First-principles data

formula; case; method; remark; shortest Mg-Mg distance within the cluster [Å]; shortest distance to a surface Si atom [Å]; net Hirshfeld spin moment on the cluster [μB]; adhesion energy against the free cluster frozen in this shape (positive if bound) [eV]
Mg_6 on clean Si(100)-p(2×2) with buckled dimers; most stable isomer not lying flat on the surface; r²SCAN+rVV10; "may include a change of the surface itself; an atom lies within the surface"; 2.90; 2.58; 0.6; 9.39